{"compound": "Na2LaInSe4", "space_group": "P2/m, no. 10", "method": "DFT-HSE06", "ΔH_f [eV/atom]": -1.40}
{"compound": "InGaB2P4", "space_group": "P1, no. 1", "method": "DFT-PBEsol", "volume [Å3/atom]": 16.5}